1. a Si dangling bond (backed by three O) near the interface of SiO2 on Si(001) under 1.5% biaxial compression, 3.3 Å into the amorphous SiO2 from interface 2: HISS (remark: one site in one model; the same calculation in HSE06 missed its lab check) defect level (+1/0) above E_V of silicon 0.19 eV
2. V_Si near the Si3N4/Si(001) interface, Δz = 1.1 Å into Si from interface 2, bonded to 2 N, 2 Si: HISS (remark: one site in one model; one charge is only metastable; includes a wider rearrangement of the stack; not converged with the cell's size; the same calculation in HSE06 missed its lab check) defect level (+2/+1) above E_V of silicon 2.18 eV, defect level (+1/0) above E_V of silicon -0.35 eV